[r2SCAN meta-GGA] Cu₅Li₂S₅ (#166): magnetic moment per atom = 0.00 μ_B/atom
[r²SCAN+rVV10] As₂Mg₂Sn (#164): magnetic moment per atom = 0.00 μ_B/atom
[r2SCAN meta-GGA] Ni2Cu8Al (I4/mmm): magnetic moment per atom = 0.00 μ_B/atom
[r2SCAN meta-GGA] TiNb2MoC4 (R-3m): magnetic moment per atom = 0.00 μ_B/atom